Computed values

[hybrid DFT (HSE06)] LaPdF6 (space group No. 2): optical permittivity ε_opt = 2.92, refractive index n = 1.71, birefringence δ = 0.170, reflectance in the transparent region below the gap = 0.068, α_e = 10.1 Å³ per formula unit
[hybrid DFT (HSE06)] Li4OsH6 (space group No. 167): optical permittivity ε_opt = 3.84, refractive index n = 1.96, birefringence δ = 0.020, reflectance in the transparent region below the gap = 0.105, α_e = 11.4 Å³ per formula unit